DFT results

Calculations on LiAuP₂ (Cc) with PBEsol yield an average distance from Au to its 2 nearest neighbors of 2.368 Å.